Task: estimate the CCSD(T)//PBE0-D3(BJ) result for the gas-phase reaction GeMe3(NHiPr) → GeMe3 + NHiPr (remark: not checked against measurements).
Answer: reaction enthalpy for bond cleavage at 298 K 351.6 kJ mol⁻¹

Q: What does HSE06 hybrid DFT give for N on O's site next to N on O's site in bixbyite In2O3 in Ia-3 (charge +3, spin 1/2, about C1 symmetry, nucleus: In with 5 O at 2.09 to 2.20 Å and 1 N at 2.45 Å, 2.45 Å from the atom with the most spin) (remark: the isotropic part lacks core polarization)?
A: The isotropic part of the ¹¹⁵In hyperfine interaction is 82.9 MHz and the b(¹¹⁵In) (A∥ = a + 2b) is 17.0 MHz.

Q: What does DD-PBE0 on r²SCAN geometries give for an extra K atom in amorphous GeO2 (Fermi level at mid-gap) (remark: not checked against measurements; a learned potential made the glass)?
A: The charge state with the lowest formation energy is 1 e.

Q: What does LAK on r²SCAN geometries give for an In atom (bonded to 6 O; to 5 O without the defect; 3.35 Å from the defect) at an O vacancy (charge +2; the missing O was bonded to 3 In and 1 Zn; nearest metals Zn at 1.7 Å, In at 2.2 Å, In at 2.3 Å, Ga at 3.1 Å and Ga at 3.3 Å) in non-crystalline InGaZnO4 (remark: such values missed their lab check, which had only other elements; a learned potential made the glass; includes a lasting rearrangement of the glass)?
A: The C_Q(¹¹⁵In) is 207 MHz.

Q: What does HSE06 on r²SCAN+rVV10 geometries give for 3-layer WS2 with AbA CaC AbA stacking (stacking written from the bottom layer up, anion sites capitalized) (remark: not checked against measurements)?
A: The contribution of layer 2 from the bottom to the conduction band minimum is 100 % and the contribution of layer 3 from the bottom to the conduction band minimum is 0.00 %.

Q: What does r²SCAN+rVV10 give for epitaxial Hf strained to the in-plane lattice of Ta(100)?
A: The coherency strain relative to fcc (100) with the same volume per atom (tensile positive) is 4.6 %.

Q: What does a collision-limit estimate on ωB97M-V//PBE0-D3(BJ) give for the gas-phase reaction SiCpF3 → SiCpF2 + F (remark: not checked against measurements)?
A: The upper-limit estimate of log10(k_∞ / s⁻¹) at T = 200 °C is -57.1, the upper-limit estimate of log10(k_∞ / s⁻¹) at T = 300 °C is -44.1 and the upper-limit estimate of log10(k_∞ / s⁻¹) at T = 400 °C is -34.9.

Task: estimate the ωB97M-V//ωB97X-D3(BJ) result for gaseous SnMe3(Me-amd) (name: (N,N'-dimethylacetamidinato)trimethyltin) (remark: not checked against measurements).
Answer: ionization energy without geometry relaxation 7.47 eV and first adiabatic ionization energy 7.10 eV

Task: estimate the DD-RSH-CAM result for gadolinium incorporated on the hafnium sublattice (Gd_Hf) in hafnium zirconium oxide (HfZrO4) in Cmmm (remark: a lower state may be missing; this method missed its lab check on levels).
Answer: emission bandwidth at 300 K for electron capture by a center of charge 0 0.76 eV

Q: What does ωB97M-V//ωB97X-D3(BJ) give for gaseous SnMe2Br2 (name: dibromodimethyltin)?
A: The Br(4p) character of the hole left by vertical ionisation is 58 %, the C(2p) character of the hole left by vertical ionisation is 34 % and the r.m.s. radius of the orbital that loses an electron on vertical ionisation is 2.5 Å.

Q: What does rev-vdW-DF2//r²SCAN+rVV10 give for the enol tautomer of acetylacetone on pristine GaN(10-10) (intact molecule, surface coverage 1.01 nm^-2) (remark: not checked against measurements; at best metastable, as a reacted form is lower in r2SCAN+rVV10)?
A: The adsorption energy, defined as E(adsorbate/surface) − E(surface) − E(free adsorbate) is -2.15 eV.

Q: What does TASK on r²SCAN geometries give for heavily Sb-doped 4H-SiC (P6_3mc) with 2.78% substitution on the C sublattice (1.3×10²¹ cm⁻³) (periodic neutral impurity centers of 3m symmetry, hexagonal site with a first shell of 4 Si, pristine r2SCAN lattice vectors, non-SOC calculation) (remark: not checked against measurements; another form is close in energy, and other methods may prefer it)?
A: The shift of the lowest split CBM level upon doping is -0.282 eV, the unfolded spectral weight of the lowest component of the split conduction band minimum is 76 %, the shift of the second-lowest split CBM level upon doping is 0.041 eV and the unfolded spectral weight of the second-lowest component of the split conduction band minimum is 15 %.

Q: What does HSE06 hybrid DFT give for an O vacancy with added NH near the interface of amorphous Al2O3 on amorphous InGaZnO4 (1.5 Å into the amorphous InGaZnO4 from interface 1) (remark: one site in one model; a nearby site is lower; a lower state of another sort isn't counted; a lower structure may be missing; not checked against measurements)?
A: The ΔE_pass vs. gas-phase N2 and H2 molecules, negative if exothermic, E_F at the mid-gap of a-InGaZnO4 is 0.16 eV and the E_pass for NH3 passivation with H2 evolution, negative if exothermic, E_F = midgap of amorphous InGaZnO4 is 1.27 eV.

Task: estimate the r²SCAN on r²SCAN+rVV10 geometries result for a surface Ru atom (bonded to 6 Al and 4 Ru, and to W and Cl of the adsorbate; 0.2 Å above the adsorbate-free surface's top heavy atom; one of 2 alike) beside reacted WCl5 (split into Cl3W (on Al and Ru) and 2 × Cl (on Al and Ru)) on bare (110) face of RuAl (at a coverage of 1.00/nm²) (remark: other products may be lower).
Answer: net Bader charge of the ruthenium atom in the ground state -1.39 e, final-state partial charge on Ru from Bader analysis, including the charge of the core hole -1.32 e and range of initial-state Ru 3d5/2 core-level shifts among like atoms (max − min) 0.12 eV

Q: What does LDA + Landauer transport give for Ru at the Σ5(001) twist GB in fcc Cu (on Cu sites, solute coverage 1.56 atoms/nm²) (remark: the same calculation in r2SCAN missed its lab check on pure metals' clean boundaries; what a magnetic solute adds depends strongly on the functional; the functionals differ on the solute's moment; may not be converged; its magnetic state is unsure)?
A: The RA_doped − RA_clean is 0.183 fΩ m², the Sharvin-corrected specific resistance is 0.343 fΩ m², the mean reflection coefficient for electrons is 27.6 % and the G/A (Landauer) is 0.8042 ×10¹⁵ S/m².

Task: estimate the LAK + Landauer transport result for the (10-15)[1-210] symmetric tilt grain boundary in hcp Hf (remark: the same calculation in r2SCAN missed its lab check).
Answer: Sharvin-corrected specific resistance 2.85 fΩ m², mean reflection coefficient for electrons 61.0 % and G/A (Landauer) 0.2142 ×10¹⁵ S/m²

Q: What does HSE06 hybrid DFT give for a titanium interstitial (Ti_i) in monoclinic HfO2 in P21/c (+1 charge state, S = 1/2, near-Ci symmetry)?
A: The integrated spin density summed over all Hf sites is 0.10 electrons, the integrated spin density summed over all O sites is 0.20 electrons and the integrated spin density summed over all Ti sites is 0.70 electrons.

Task: estimate the ωB97M-V//ωB97X-D3(BJ) result for gaseous AlMe2(OCH2CF3) (name: dimethyl(2,2,2-trifluoroethoxo)aluminium).
Answer: change in cation energy upon geometry optimization from the neutral structure (cation rearranges) -1.15 eV

Task: estimate the r2SCAN meta-GGA result for an O atom (bonded to 2 In and 1 Ga; to 3 In and 1 Ga without the defect; 2.69 Å from the defect) at an O vacancy (charge +2; the missing O was bonded to 2 In and 2 Ga; nearest metals In at 2.2 Å, In at 2.5 Å, Ga at 2.5 Å, Ga at 2.6 Å and In at 3.0 Å) in amorphous indium gallium zinc oxide with an atomic ratio of In:Ga:Zn = 2:1:1 (remark: such values missed their lab check; a learned potential made the glass; includes a lasting rearrangement of the glass).
Answer: ¹⁷O QCC (C_Q) 3.41 MHz and quadrupolar asymmetry parameter η_Q 0.55

Q: What does r²SCAN + defect scattering theory give for off-center Cl on Ni's site in Ni2Al3 in P-3m1 (remark: not checked against measurements)?
A: The Tr(Δρ_0)/(3c) (c → 0) is 28.3 μΩ cm per at.%, the a-axis residual resistivity per atomic percent in the dilute limit is 23.8 μΩ cm per at.% and the dilute-limit defect resistivity per at.% for current along c is 37.4 μΩ cm per at.%.

Task: estimate the ωB97X-D3(BJ) result for gaseous AgCl⁺ (doublet, cation of: silver monochloride).
Answer: ZPE 0.012 eV and vibrational frequency (harmonic) 187 cm^-1

Q: What does RPBE + transition-state theory with r²SCAN vibrations give for nickel silicide (NiSi2) in Fm-3m (off-stoichiometric, +0.2 at.% Si) (remark: the same calculation in r2SCAN missed its lab check on diffusion in compounds; which defect holds an off-stoichiometry is unsure; leaves out a mechanism that could be faster)?
A: The -d ln D/d(1/k_BT) at 300 °C, D being the net-transport (not tracer) diffusivity of Ni is 1.95 eV, the log₁₀(D / cm² s⁻¹) for net Ni transport at 100 °C (non-tracer) is -28.5, the log₁₀(D / cm² s⁻¹) for net Ni transport at 300 °C (non-tracer) is -19.2 and the log₁₀(D / cm² s⁻¹) for net Ni transport at 400 °C (non-tracer) is -16.7.

Q: What does optB88-vdW//rev-vdW-DF2 give for TiNF3* + H* -> TiNF2* + HF* on N/Ti-terminated TiN (100) (remark: the same calculation in rev-vdW-DF2 missed its lab check; freeing the products takes more than this barrier; a reactant or product has no intact minimum)?
A: The E_TS − E_IS, with the reactants adsorbed separately as the initial state is 1.70 eV.

Q: What does r2SCAN meta-GGA give for a palladium interstitial (Pd_i) in cobalt silicide (CoSi2) in Fm-3m?
A: The relaxation volume in a 192-site supercell is 11.1 Å³, the d_min(defect–Si) is 2.50 Å and the QTAIM charge of the Pd defect atom is -0.59 e.

Task: estimate the r²SCAN+rVV10//rev-vdW-DF2 result for the reaction 3/4 WSi2(s) + WO2Cl2(g) → SiO2(s) + 7/4 W(s) + 1/2 SiCl4(g) (remark: this method missed its lab check, putting depositions too far uphill).
Answer: reaction energy (electronic) -4.46 eV, Gibbs reaction energy at 200 °C, all gases at 1 bar each -3.75 eV, Gibbs reaction energy at 300 °C, all gases at 1 bar each -3.62 eV and Gibbs reaction energy at 400 °C, all gases at 1 bar each -3.48 eV

Q: What does RPBE on rescaled r²SCAN geometries give for a suspended (001)-oriented film, 0.59 nm in thickness, of tantalum arsenide (TaAs) in I41md (thickness: 4 atomic layers, surfaces: nonequivalent, top termination: Ta)?
A: The largest local magnetic moment on any atom is 0.27 μ_B, the algebraically smallest magnetic moment on any atom (largest moment defined as positive) is -0.02 μ_B and the sum of local magnetic moments per 4-atom cell is 0.25 μ_B.

Q: What does HSE06 hybrid DFT give for selenium incorporated on the oxygen sublattice (Se_O) in low quartz (SiO2)?
A: The d_NN(Se–Si) at q = -2 is 2.18 Å and the Se off-site displacement, q = -2 is 0.76 Å.

Task: estimate the TASK result for cubic Laves phase Al2Sc (remark: not checked against measurements).
Answer: spin-summed Fermi surface area 21.4 Å⁻², mean Fermi velocity v_F 5.33 ×10⁵ m/s and DOS at E_F 0.502 states/(eV atom)

Task: estimate the scalar-relativistic r²SCAN result for a free pair of neutral beryllium and silver atoms (lowest-energy electronic solution found).
Answer: HOMO energy at 0.4 Å -3.94 eV, HOMO energy at 0.45 Å -4.04 eV, HOMO energy at 0.5 Å -4.12 eV, HOMO energy at 0.6 Å -4.20 eV, HOMO energy at 0.7 Å -4.11 eV and HOMO energy at 0.8 Å -3.76 eV

Task: estimate the DFT (PBEsol) result for Mn at the Σ19 (116)[1-10] symmetric tilt grain boundary in bcc Mo (substituting for Mo, 3.27 solute atoms per nm²) (remark: the functionals differ on the solute's moment).
Answer: m_Mn, magnetic moment of the Mn solute 0.00 μ_B

Task: estimate the r2SCAN meta-GGA result for the Ca atom adsorbed on Ca-terminated C15-Al2Ca(100) (ideal surface with the energetically preferred termination) (remark: not checked against measurements; uses lower magnetic states in which it wasn't relaxed; this ideal face wouldn't be stable in equilibrium).
Answer: Vineyard attempt frequency (along the slower of two perpendicular surface axes) 2.1 THz and magnitude of the saddle's imaginary frequency (along the slower of two perpendicular surface axes) 0.8 THz

Q: What does RPBE//rev-vdW-DF2 give for the reaction Ta(CH3O)2(NH)* → Ta(CH3O)2N* + H* on N-terminated ε-TaN(10-11)?
A: The forward activation barrier from the adsorbed reactant is 1.01 eV.